{"formula": "a Si dangling bond (backed by three O) with added H near the interface of nitrided SiO2 on Si(110)", "case": "6.1 Å into the amorphous SiO2 from interface 1", "xc": "HISS", "remark": "one site in one model; shallow levels aren't counted; a lower structure may be missing", "equilibrium charge state for any Fermi level position in the Si gap [e]": 0.00}